SiMe3(OH) adsorbed on α-cristobalite SiO2(101) with 4.9 single silanols per nm², coverage 0.61 per nm², intact; r2SCAN+rVV10; shortest hydrogen bond (O-H···O, from the surface's H to the acceptor): 1.77 Å; largest change in Si-O bond length on adsorption: 0.030 Å; largest change in O-H bond length on adsorption: 0.021 Å